First-principles data

- Ga$_{2}$Nb$_{2}$Ti, slab model of the (100) surface, ~14 Å thick, indexed on the ordered crystal's axes, outermost Ga replaced by In: DFT-PBEsol net magnetic moment μ 0.09 Bohr magnetons per atom